{"compound": "α-La3Al11", "system": "r2SCAN structure, axes a < b < c", "method": "r²SCAN", "product ρλ of resistivity and mean free path (constant mean free path, along a) [×10⁻¹⁶ Ω m²]": 27.2, "product ρλ of resistivity and mean free path (constant mean free path, along b) [×10⁻¹⁶ Ω m²]": 24.7, "product ρλ of resistivity and mean free path (constant mean free path, along c) [×10⁻¹⁶ Ω m²]": 24.9, "product ρλ of resistivity and mean free path (constant mean free path, from the conductivity's mean over directions) [×10⁻¹⁶ Ω m²]": 25.5}
{"compound": "a free-standing (011) film of 8 cation layers cut from polar orthorhombic (Pca21) ZrO2", "system": "polar axis c, with 2 H2O taken up on each face per 38 Å² cell", "method": "r²SCAN+rVV10", "remark": "not checked against measurements; it may have no barrier to the lower form; only metastable", "mean cation Bader charge in cation layer 7 (counted from the polarization's positive face) [e]": 2.67, "mean cation Bader charge in cation layer 8 (counted from the polarization's positive face) [e]": 2.68}
{"compound": "the aqueous conversion of [Ce(C10H12N2O8)(H2O)2]⁻ (distorted dodecahedral, doublet, ligand bound by 2 amine N and 4 carboxyl O) to [Ce(C10H12N2O8)]⁻ (octahedral, doublet, ligand bound by 2 amine N and 4 carboxyl O)", "system": "balanced by liquid water; ligand, in any protonation state: ethylenediaminetetraacetate", "method": "LC-ωPBE-D3(BJ)/SMD//B3LYP-D4 with no outer waters", "remark": "not checked against measurements", "standard Gibbs energy change at 25 °C [kJ/mol]": 3.9}
{"compound": "amorphous SiO2 with 4.1 OH/nm²", "system": "reaction O-H* + AlMe3 → O-AlMe2* + CH4 (AlMe3 = trimethylaluminium) at a full inhibitor layer of (dimethylamino)trimethylsilane (bound by SiMe3(NMe2) + H* → SiC3H9* + C2H7N; 2.8 per nm²), 1.45 nm² cell, gas at 10 Pa", "method": "transition-state theory on HSE06-D3(BJ)//r²SCAN+rVV10", "remark": "not checked against measurements; one patch of a glass that a learned potential made; the slab has a lower form; with estimated vibrations", "log10 of the net rate per site in s⁻¹, ignoring competing reactions (150 °C)": -10.7, "log10 of the net rate per site in s⁻¹, ignoring competing reactions (250 °C)": -9.3, "log10 of the net rate per site in s⁻¹, ignoring competing reactions (350 °C)": -8.3}